Formula  Case  Theory  Remark  Result
Si vacancy near the interface of SiO2 on the (0001) and (000-1) faces of 4H-SiC  5.8 Å into the 4H-SiC from interface 1, the Si face, (0001), of 4H-SiC against SiO2, at a site bonded to 4 C, Fermi level at the VBM of 4H-SiC, against Si  HISS  one site in one model; the defect moves or rebonds away from this site; not checked against measurements  ΔEf, charge state +2 3.37 eV; ΔEf, charge state +1 4.89 eV; ΔEf, charge state 0 7.16 eV
Cl_O in amorphous In-Ga-Zn-O (In:Ga:Zn = 1:3:6)  Fermi level at the conduction band edge, reference states ½Cl2 and ½O2, oxygen site with original nearest neighbors Ga (1.82 Å) and Zn (1.87, 1.94 Å)  DFT (r2SCAN)  a learned potential made the glass; not checked against measurements; one site in one model  ΔEf (charge +1) 1.82 eV
(CH3)3CN on tetragonal MoSi2(112) with Si termination  -  optB88-vdW//rev-vdW-DF2  the same calculation in rev-vdW-DF2 missed its lab check  energy of formation from CH4(g), NH3(g) and H2(g) 1.59 eV
one extra H2O molecule (intact or dissociated into two OH groups) in amorphous In-Ga-Zn-O (In:Ga:Zn = 3:2:1)  at a site beside a void where it rests at charge 0 as two hydroxyls, with O bonded to In at 2.11 Å, In at 2.14 Å, and O bonded to Zn at 1.99 Å, In at 2.06 Å, Fermi level at the conduction band minimum, against water vapour  HSE06 (relaxed in HSE06)  a learned potential made the glass; not checked against measurements, and a related check on crystals missed; without dispersion; one site in one model  ΔEf (charge 0) -0.86 eV